[HSE] C DB backed by three Si atoms near the interface of SiO2 with the polar faces of 4H-SiC, interface model 3, 0.9 Å into the 4H-SiC from interface 2, the C face, (000-1), of 4H-SiC against SiO2 (remark: one site in one model; this method failed its lab check): vertical 0-to--1 level measured from the valence band maximum of 4H-SiC = 2.32 eV, Franck-Condon shift in the final state of the 0 → -1 charge transition = 0.60 eV, vertical -1-to-0 level measured from the valence band maximum of 4H-SiC = 1.13 eV, Franck-Condon shift in the final state of the -1 → 0 charge transition = 0.60 eV, mass-weighted structural difference between the equilibrium geometries in charge states 0 and -1 = 1.2 amu^½ Å